Q: What does RPBE//rev-vdW-DF2 give for the reaction (CH3)2NNH2* → CH3N(CH2)NH2* + H* on Ru(0001) precovered with 1.9 (EtCp) per nm² (1.59 nm² cell) (remark: the clean surface's cell may differ in width)?
A: The coverage-induced shift of the transition-state energy from its clean-surface value, both relative to the gas phase is 1.16 eV.

Task: estimate the DFT-HSE06 result for interstitial O next to interstitial O in α-quartz SiO2 (P3221) (charge +1, spin 1/2, about C2 symmetry, nucleus: Si with 4 O at 1.60 to 1.64 Å, 2.75 Å from the atom with the most spin, mean of 2 alike) (remark: the isotropic part lacks core polarization).
Answer: smallest-magnitude principal value of the ²⁹Si hyperfine tensor 0.04 MHz, ²⁹Si principal hyperfine coupling constant (intermediate in magnitude) 0.08 MHz and largest-magnitude principal value of the ²⁹Si hyperfine tensor -1.53 MHz

Task: estimate the HSE06-D3(BJ)//r²SCAN+rVV10 result for the reaction H(g) + Cl* → HCl(g) (abstraction by a radical) at a surface Si atom on Cl-covered Si(110) (1.25 nm² cell) (remark: not checked against measurements; includes the strain of a crowded layer).
Answer: adsorption energy of the reactant before it reacts (negative values mean binding) -0.01 eV, reaction energy after desorption of the gaseous product, relative to the separated reactants -0.85 eV, energy of the adsorbed products relative to the separated reactants, before desorption -1.10 eV and energy cost of desorbing the gaseous product from the surface 0.24 eV

Q: What does LAK on r²SCAN geometries give for an O atom (neighbours Zn at 1.91 Å (which has 3 O), In at 2.06 Å (4 O), In at 2.29 Å (6 O); 1.98 Å from the defect) with the most spin in its sphere at an O vacancy holding one H (charge 0; as H on metal; the missing O was bonded to 1 In and 2 Zn; nearest metals Zn at 1.8 Å, In at 1.9 Å, Zn at 2.1 Å, Zn at 2.5 Å and Zn at 3.2 Å) in low-density a-InGaZnO$_{4}$ model with ρ = 5.24 g·cm⁻³ (remark: not checked against measurements; a learned potential made the glass; this form is never the stable one in HSE06)?
A: The oxygen-17 isotropic hyperfine coupling (HFC) is -74.0 MHz, the ¹⁷O hyperfine principal value (smallest in magnitude) is -52.0 MHz, the ¹⁷O hyperfine principal value (intermediate in magnitude) is -53.0 MHz and the largest-magnitude ¹⁷O A-tensor principal component is -118 MHz.

Q: What does DFT-PBEsol give for the band of the scissor of NH2 bonded to Ga (mixed with the antisymmetric deformation of NH3 bonded to Ga; the 2nd highest in wavenumber of 4 such; 3 modes per cell) on GaN(0001) with 0.75 ML NH$_{2}$ and 0.25 ML NH$_{3}$ on the top-layer Ga atoms (supercell cross-section 1.0 nm²) (remark: not checked against measurements; the slab has an unscreened polarization field; rough, from few k-points)?
A: The infrared intensity per cell, sum of the two in-plane polarizations is 36 km/mol.

Task: estimate the DFT-HSE06 result for the oxygen vacancy near the interface of nitridation-treated SiO$_{2}$ on the polar surfaces of 4H-SiC (2.0 Å into the amorphous SiO2 from interface 1, the Si face, (0001), of 4H-SiC against nitrided SiO2, at a site bonded to 2 Si, Fermi level at the VBM of 4H-SiC, against O2 molecules) (remark: one site in one model; not checked against measurements).
Answer: E$_{f}$ (q = 0) 5.70 eV

Task: estimate the scalar-relativistic PBE0 result for an isolated system of one neutral rhodium atom and one neutral lead atom (lowest electronic state found, relative to the separated-atom limit) (remark: not checked against measurements; lacks spin-orbit coupling, which matters here).
Answer: interaction energy ΔE$_{int}$ at 1.1 Å 198.7 eV, interaction energy ΔE$_{int}$ at 1.2 Å 129.6 eV, interaction energy ΔE$_{int}$ at 1.3 Å 84.88 eV, interaction energy ΔE$_{int}$ at 1.4 Å 54.78 eV, interaction energy ΔE$_{int}$ at 1.5 Å 34.48 eV and interaction energy ΔE$_{int}$ at 1.6 Å 21.09 eV

Task: estimate the r²SCAN+rVV10 result for a single W adatom on a free monolayer of MoS2, with one top S in 16 missing (without surface reaction) (remark: this method missed its lab check).
Answer: −E$_{ads}$, relative to the free atom (positive for stable adsorption) 4.70 eV